DFT results

Ag2CoF7Ni (C2/m) / PBE+U / net magnetization 0.36 μB per atom
Cd2HgF6 (P-3m1), +1.5% biaxial strain in the (0001) plane / HSE06@PBE / calculated bandgap energy 3.97 eV
B2NP (P3m1) / r2SCAN / cell volume per atom 8.8 Å3/atom
Ni2PAs (Amm2) / PBE / calculated bandgap energy 0.00 eV
HgCd3S2Se2 (Pmm2) / PBEsol / elastic Debye temperature θD 183.8 K
ordered In0.25Ga0.5Al0.25As (Pm) / PBEsol / enthalpy of formation -0.30 eV/atom
C6Si5Zr (P3m1), in the TiSi5C6 lattice / PBE / calculated lowest direct band-gap energy E_dir 1.020 eV
Ge6N11Y3 (P4bm), (001) in-plane biaxial strain of +1.5% / PBEsol / cell volume per atom 13.7 Å3/atom